First-principles data

- SnGe12Si (R3m), point defect V_Ge^{0} (site 7 of 12), 42-atom simulation cell, with respect to the elemental phases: LDA (remark: doubtful: it includes the strain energy of another functional's geometry) E_form 2.6 eV
- SrAg2S2 (P-3m1): HSE heat of formation -1.0 eV atom⁻¹
- YGaSe2 (R-3m), (11-20) facet, 10.1 Å thin film: WC calculated lowest direct bandgap 0.866 eV
- WCo4Al (P-3m1), (10-10) facet, 12.0 Å thin film: HSE magnetization M 1.3 μB per atom
- LaP2 (Cc): r2SCAN+D4 (remark: doubtful: it includes the strain energy of another functional's geometry) heat of formation -1.3 eV atom⁻¹
- CrP2 (C2/m), (100) facet, 10.6 Å thin film: r²SCAN surface energy σ 1.5 J/m^2
- CdZn7Te8 (Cm), point defect Al_Zn (site 6 of 7), sublattice concentration 1/21: HSE (remark: doubtful: it includes the strain energy of another functional's geometry) energy of substitution 1.6 eV
- SrCaMnSe3 (Cmcm): TM (remark: not the ground state) maximum local spin moment 4.190 μB